DFT results

With DFT-r2SCAN, we obtain for Cu$_5$La$_2$Pt$_5$ [Pmmm, No. 47] a formation enthalpy of -0.69 eV/atom.

With r2SCAN+rVV10, we obtain for BrCl$_6$Os [C2/c, No. 15] a formation enthalpy of -0.50 eV/atom.

With DFT-r2SCAN, we obtain for Ba$_2$O$_6$PtTi [Fm$\bar{3}$m, No. 225] a formation enthalpy of -2.56 eV/atom.

With r2SCAN+rVV10, we obtain for IrSbTh [F$\bar{4}$3m, No. 216] a formation enthalpy of -1.02 eV/atom.